With r²SCAN+rVV10, we obtain for GaSi2Sb in Pmm2 a density of 4.29 g/cm³, an energy above competing phases of 131 meV/atom and a cohesive energy of 3.84 eV/atom.

With r2SCAN, we obtain for Hf4Zr3N in P6322 a formation energy of -0.52 eV per atom.